First-principles data

CaGaPt (Pnma), no spin by r2SCAN => G 25.6 GPa, modulus of elasticity 70.2 GPa